[hybrid DFT (HSE06)] Mo2CrRuN4 in P3m1, P3m1 order with 4% unlike pairs (remark: doubtful: it includes the strain energy of another functional's geometry): energy relative to the P-3m1 order with 18% unlike pairs = 45.00 meV/atom